First-principles data

[HSE06] In2Ga3P3Te2Se (Pmm2) (remark: doubtful: it includes the strain energy of another functional's geometry): mixing energy relative to In2Ga3P3Se3 and In2Ga3P3Te3 in the Pmm2 structure = 8.261 meV atom⁻¹